Computed values

H interstitial defect in amorphous InGaZnO4 (mean over sites, Fermi level at the conduction band minimum, against ½H2) was studied in HSE06 (remark: a learned potential made the glass; not checked against measurements), where its formation energy of the defect in the +1 charge state equals -0.69 eV and its energy of formation at charge -1, taking only the hydride form for charge -1 equals 1.10 eV.
Within r2SCAN+rVV10, the band of the O-H stretch of OH bonded to Si (2 modes per cell) at the reacting site before the step O-H* + Mo(NtBu)2(NMe2)2 → O-Mo(NtBu)2(NMe2)* + HNMe2 on α-cristobalite SiO2(101) with a single-silanol density of 4.9 nm⁻² (1.6 nm² surface cell) (remark: not checked against measurements) is found to have an IR intensity per cell with the field normal to the surface of 7.8 km/mol.